First-principles data

Compound; Space group; Theory; Remark; Energy above hull (E_hull) [meV/atom]; Mass density [g/cm³]; Formation energy E_f calculated with spin–orbit coupling (SOC) [eV/atom]
thallium terbium dysprosium telluride (Tl3Tb2DyTe6); C2/m; r²SCAN+rVV10; 4f levels left out; 0.0; 7.55; -1.203